DFT results

bare W(110) versus amorphous SiO2 with 4.1 OH per nm², initial uptake of trichloro(cyclopentadienyl)hafnium after the inhibitor acetic acid (100 Pa; a full layer wherever it stays), precursor at 10 Pa by transition-state theory on rev-vdW-DF2//r²SCAN+rVV10 (no better than guessing on published processes) (remark: this method missed its lab check on sticking probabilities; first steps on ideal surfaces, not a film's selectivity; one patch of a glass that a learned potential made; the limits are for a further step that takes 1 s or no time; the slab has a lower form; this approach missed its lab check on selectivity; uptake on SiO2 may be too high; uptake on W(110) is rough) => lower limit of the common logarithm of the W(110)-to-SiO$_{2}$ uptake-rate ratio at 150 °C -23.8, upper estimate of log10 of the uptake rate on W(110) relative to SiO$_{2}$ at 150 °C -17.1